Calculated properties

r²SCAN+U run on Na3MnCl6 [P21/c, monoclinic] finished: electrons per atom (filled shells, Mn 3d) = 5.0, band centre from the valence band top (filled shells, Mn 3d) = -3.74 eV, electrons per atom (filled shells, Cl 3p) = 5.6, band centre from the valence band top (filled shells, Cl 3p) = -1.81 eV
DFT-r2SCAN run on Rb2(HF)(BF4)F [Cm] finished: electrons per atom (filled shells, F 2p) = 5.6, band centre from the valence band top (filled shells, F 2p) = -2.18 eV
DFT-r2SCAN run on Y2HfSe5 [Pnma, orthorhombic] finished: electrons per atom (filled shells, Y 4d) = 1.8, electrons per atom (filled shells, Hf 5d) = 2.6, electrons per atom (filled shells, Se 4p) = 4.6, band centre from the valence band top (filled shells, Se 4p) = -2.61 eV
DFT-r2SCAN run on LiAuAl [P63/mmc, hexagonal] finished: electrons per atom (filled shells, Au 5d) = 9.6, band centre from the Fermi level (filled shells, Au 5d) = -5.51 eV, electrons per atom (filled shells, Al 3p) = 2.5, band centre from the Fermi level (filled shells, Al 3p) = -3.38 eV